Simulation summary

| crystal | space group | theory | remark | energy of mixing ΔE<sub>mix</sub> (reference states: RbCdSbCl<sub>6</sub> and RbCdSbBr<sub>6</sub>, both in space group P312) [meV per atom] |
|---|---|---|---|---|
| monoclinic RbCdSbBr2Cl4 | C2, monoclinic | HSE06 | doubtful: it includes the strain energy of another functional's geometry | 0.014 |